Simulation summary

| Crystal | Space group | Method | net spin moment [μB/atom] |
|---|---|---|---|
| MgSn2O5 | Cmcm | r²SCAN+rVV10 | 0.00 |
| orthorhombic magnesium tin nitride | - | HSE06 | 0.00 |
| orthorhombic YMoN₃ | Pna2₁ | r2SCAN | 0.00 |
| cubic spinel zinc indate | - | r²SCAN0 | 0.00 |